[r²SCAN] cubic C (Fd-3m), N dopant on the C lattice site at the Shockley partial with 90° between its line and Burgers vector, Burgers vector 1/6⟨112⟩, line along ⟨110⟩, glide plane (111), core structure: glide set, with the double-period reconstruction, one defect per 10.1 Å of line: distance between nitrogen and its closest atom in the bulk, charge +1 = 1.56 Å, Lowdin charge of N, bulk defect in charge state +1 = 0.00 e
[r²SCAN] hexagonal SiC (P63mc), nitrogen on the silicon sublattice at the Si core of a vacancy-type Frank partial, 4H polytype, b = 1/4[0001], ξ along ⟨11-20⟩, faulted (0001) plane, lowest-energy core among those searched, 12.3 Å line length per defect: distance between nitrogen and its closest atom in the bulk, charge +1 = 1.67 Å, Lowdin charge of N, bulk defect in charge state +1 = 0.05 e
[r²SCAN] cubic Ge (Fd-3m), N dopant on the Ge lattice site at the Shockley partial with 90° between its line and Burgers vector, Burgers vector 1/6⟨112⟩, line along ⟨110⟩, glide plane (111), core structure: glide set, with the double-period reconstruction, one defect per 16.1 Å of line: N nearest-neighbour distance at the dislocation core (q = -1) = 1.89 Å, net atomic charge of N at the dislocation core from Löwdin population analysis, charge state -1 = -0.77 e, distance from the dislocation core center to the most stable site, q = -1 = 4.5 Å, ΔV/V (Voronoi) of its most favorable site in the clean core (q = -1) = -4.9 %